First-principles data

* D022 niobium trialuminide (I4/mmm), In_Al defect (site 2 of 2), dopant: In, 6.67%: DFT (PBEsol) density of states within about 0.4 eV of the Fermi level 0.186 states/eV per atom
* Nb3Si2 (P4/mbm), Ni_Nb defect (6-fold site), site fraction 1/18: r2SCAN meta-GGA density of states within about 0.4 eV of the Fermi level 0.472 states/eV per atom
* Ti2Ni2Zn3 (R-3m), Co_Ni defect, site fraction 1/8: DFT (PBEsol) density of states within about 0.4 eV of the Fermi level 0.494 states/eV per atom
* Nb3Mo5CN7 (Pm), neutral Nb_Mo defect (site 2 of 5), 32-atom host supercell: mBEEF density of states within about 0.4 eV of the Fermi level 0.281 states/eV per atom
* CoPt3Ni2Al5Cd (C2/m), short dopant–dopant distance: r2SCAN meta-GGA (remark: not the ground state) density of states within about 0.4 eV of the Fermi level 0.323 states/eV per atom, spin polarisation near the Fermi level -4.75 %, net spin moment of the cell 3.285 μB, largest spin moment on one atom 1.569 μB, interaction energy of the pair (negative for attraction) -0.205 eV
* Ca5Sn2Sb (Fmmm): DFT-LDA density of states within about 0.4 eV of the Fermi level 0.344 states/eV per atom
* Ta3Ga2N (P4132): r2SCAN+rVV10 density of states within about 0.4 eV of the Fermi level 0.375 states/eV per atom
* SrPt4Ga2 (P42/mnm), neutral V_Sr defect, 28-atom host supercell: HSE06 hybrid DFT density of states within about 0.4 eV of the Fermi level 0.291 states/eV per atom
* Pt5InBi (P4/mmm), neutral V_In defect, 28-atom host supercell: HSE06 hybrid DFT density of states within about 0.4 eV of the Fermi level 0.338 states/eV per atom
* LaPd8Cu4 (C2/m), Au_Pd defect (12-fold site), site fraction 1/16: HISS density of states within about 0.4 eV of the Fermi level 0.234 states/eV per atom
* La5Ni2Sb (Fmmm), Si_Sb defect, site fraction 1/4: r2SCAN meta-GGA density of states within about 0.4 eV of the Fermi level 1.062 states/eV per atom
* Ta2MoSi2 (P4/mbm): r2SCAN meta-GGA density of states within about 0.4 eV of the Fermi level 0.542 states/eV per atom
* FeCo4Pt5 (Pmmm), neutral H_i defect, 40-atom host supercell: DFT (PBEsol) density of states within about 0.4 eV of the Fermi level 1.081 states/eV per atom, spin polarisation near the Fermi level -52.32 %, net spin moment of the cell 48.07 μB, largest spin moment on one atom 2.949 μB
* BaSr2Ca3 (P4/mmm): PBEsol+D3(BJ) density of states within about 0.4 eV of the Fermi level 1.488 states/eV per atom
* RhPtAg (P4/nmm), Cu substituting for Ag, 12.5% Cu: r2SCAN+SOC density of states within about 0.4 eV of the Fermi level 0.893 states/eV per atom
* FePd5Sb (P4/mmm), neutral V_Sb defect, 28-atom host supercell: AM05 density of states within about 0.4 eV of the Fermi level 0.702 states/eV per atom, net spin moment of the cell 0.000 μB, largest spin moment on one atom 3.336 μB